With HSE06, we obtain for a silicon monovacancy near the interface of Si3N4 with the (001) face of silicon (1.1 Å into the Si from interface 2, at a site bonded to 2 N + 2 Si) (remark: one site in one model) a total spin magnetic moment (q = -1) of 1 μ_B, a d_min(N-Si) across the vacancy, q = -1 of 1.76 angstrom and a maximum Hirshfeld spin moment on a single atom (Si), charge state -1 of 0.42 μ_B.
Calculations on the reaction [C6H6N]* + MoO2Br2 → Br* + [C6H6N]MoO2Br at a full inhibitor layer of aniline (bound by aniline → C6H6N* + ½ H2; 4.5 per nm²) on bare TiN(100) (1.78 nm² cell) with rev-vdW-DF2//r2SCAN+rVV10 (remark: not checked against measurements; from a constrained structure, not a true saddle; the top may be a constrained point on the way into the layer) yield a transition-state level, with the zero of energy at the separated reactants of 1.89 eV.
Calculations on the gas-phase dissociative ionization e⁻ + SbH2(vinyl) → SbH(vinyl) + H⁺ + 2 e⁻ with r2SCAN-D4//ωB97X-D3(BJ) (remark: not checked against measurements) yield a 0 K thermochemical limit for the reaction of 16.22 eV.
Calculations on the 180-degree domain wall lying in (100) in ferroelectric Pca21 ZrO2 (no reversal of the tetragonal pattern, no shift of the polar layers, a strained -1.5% and b strained 0% in the plane normal to the polar axis) with LDA on r2SCAN+rVV10 geometries (remark: not checked against measurements) yield a domain wall energy of 192.4 mJ/m² and an energy barrier for collective wall migration by one step (O remains in its cation tetrahedron) of 55.9 mJ/m².
With r2SCAN+rVV10, we obtain for the band of the Hf-O stretch of OH bonded to Hf (one mode per cell) at the reacting site before the step O-H* + WF6 → O-WF5* + HF on hydroxylated (-111) surface of monoclinic HfO2 with 2.3 terminal OH/nm² and 2.3 bridging OH/nm² (computational cell 1.3 nm² in area) (remark: such values missed their lab check in r2SCAN+rVV10; less sure, as it couples to atoms that were held) a harmonic normal-mode frequency of 540 cm⁻¹.
Calculations on a free-standing (110) film of 8 cation layers cut from monoclinic (P21/c) Hf0.5Zr0.5O2 (Hf and Zr in alternate planes, with 2 H2O taken up on each face per 38 Å² cell) with r2SCAN+rVV10 (remark: not checked against measurements) yield a cation layer 1–2 spacing (surface layer = 1, avg. of both sides) of 1.417 angstrom, a cation layer 2–3 spacing (surface layer = 1, avg. of both sides) of 2.163 angstrom, a cation layer 3–4 spacing (surface layer = 1, avg. of both sides) of 1.486 angstrom and a cation layer 4–5 spacing (surface layer = 1, avg. of both sides) of 2.131 angstrom.
With r2SCAN, we obtain for Al (Fm-3m) (under [110] uniaxial compressive stress) an Al–Al bond length (most elongated bond, 10% compressive strain) of 2.892 angstrom and an Al–Al bond length (most elongated bond, 12% compressive strain) of 2.907 angstrom.
Calculations on an In atom (with a share of the trapped electrons; neighbours O at 2.08, 2.19, 2.27 and 2.47 Å; nearest metal In at 2.82 Å; 1.87 Å from the defect) at an O vacancy (charge 0; the missing O was bonded to 3 In and 1 Ga; nearest metals In at 1.9 Å, In at 2.0 Å, In at 2.5 Å, Ga at 2.5 Å and Ga at 2.9 Å) in amorphous InGaZnO4 with HSE06 ΔSCF on r2SCAN geometries (remark: not checked against measurements; a learned potential made the glass) yield a ΔE_B(In 3d) with respect to the pristine-film In average of -0.49 eV.
Calculations on the reaction Zn* + F* + C2H6(g) → Zn(C2H5)* + HF(g) at a top Zn atom (originally bonded to 5 F) on (110) facet of ZnF2 (periodic surface cell, 1.65 nm² in area) with HSE06-D3(BJ)//r2SCAN+rVV10 (remark: not checked against measurements; a state may be metastable) yield a ligand uptake energy (negative = exothermic) of 2.09 eV.
Calculations on the band of the Si-O stretch of OH bonded to Si (mixed with the motion of the slab's own bonds; the higher in wavenumber of 2 such; one mode per cell) at the reacting site after the step O-H* + SiMe2(NMe2)2 → O-SiMe(NMe2)2* + CH4 on α-cristobalite SiO2(101) with a single-silanol density of 4.9 nm⁻² (computational cell 1.6 nm² in area) with r2SCAN+rVV10 (remark: such values missed their lab check in r2SCAN+rVV10; the product may have lower forms) yield a harmonic normal-mode frequency of 960 cm⁻¹ and a harmonic frequency with H replaced by D of 955 cm⁻¹.
Calculations on N on O's site in amorphous In-Ga-Zn oxide (In:Ga:Zn = 3:1:1) (at an O site originally bonded to Ga at 2.00 Å, In at 2.19 Å, In at 2.32 Å, In at 2.34 Å) with HSE06 (relaxed in HSE06) (remark: a learned potential made the glass; not checked against measurements, and a related check on crystals missed; one site in one model) yield a (+/0) level's depth below the conduction band minimum of 0.70 eV, a (0/-) level's depth below the conduction band minimum of 0.93 eV, a (+/-) level relative to the valence band maximum of 1.67 eV, a (+/0) level relative to the valence band maximum of 1.79 eV and a (0/-) level relative to the valence band maximum of 1.56 eV.
With ωB97M-V//ωB97X-D3(BJ), we obtain for gaseous RhF4⁻ (anion of: rhodium tetrafluoride) a spin multiplicity of the ground state of 3.